{"compound": "AtIBr2", "space_group": "Cmc2_1", "method": "HSE06+D3(BJ)", "remark": "doubtful: this method may have relaxed the cell to another structure than the given one", "electron effective mass [m_0]": 0.52}
{"compound": "anatase TiO2", "space_group": "I4_1/amd", "method": "r²SCAN", "electron effective mass [m_0]": 0.63, "lab value": "electron mass = 1 m_e (anatase, smallest effective mass, slightly oxygen-deficient)"}
{"compound": "Rb2MgCdF6", "space_group": "Fm-3m", "system": "-1% biaxial strain in the (001) plane", "method": "HSE06", "electron effective mass [m_0]": 0.53}
{"compound": "C18H10Cl2", "space_group": "P-1", "system": "at 1 GPa", "method": "r2SCAN+D3(BJ)", "remark": "doubtful", "electron effective mass [m_0]": 4.29}
{"compound": "MgB2S4", "space_group": "I4/m", "method": "HSE06", "electron effective mass [m_0]": 0.63}
{"compound": "Tl2SiS3", "space_group": "C2/m", "method": "r²SCAN", "remark": "doubtful", "electron effective mass [m_0]": 0.46}
{"compound": "perovskite KNiF3", "space_group": "Pm-3m", "system": "-0.75% biaxial strain in the (001) plane", "method": "PBEsol", "remark": "doubtful", "electron effective mass [m_0]": 2.26}
{"compound": "CaInAlSe4", "space_group": "I-4", "system": "+1% biaxial strain in the (100) plane", "method": "r²SCAN", "electron effective mass [m_0]": 0.33}
{"compound": "tetragonal CaTiO3", "space_group": "I4/mcm", "system": "+0.8% uniaxial strain along [100]", "method": "LDA", "remark": "doubtful", "electron effective mass [m_0]": 0.74}
{"compound": "CsPbSiO3F", "space_group": "P-6m2", "method": "r²SCAN", "electron effective mass [m_0]": 0.90}
{"compound": "Ba5Bi2OSe", "space_group": "P4/mmm", "method": "TASK", "electron effective mass [m_0]": 0.30}
{"compound": "InS", "space_group": "Pnnm", "system": "+3% uniaxial strain along [100], other dimensions held", "method": "TASK", "electron effective mass [m_0]": 0.80, "lab value": "unstrained InS (orthorhombic, Pnnm): electron mass = 0.4 m_e"}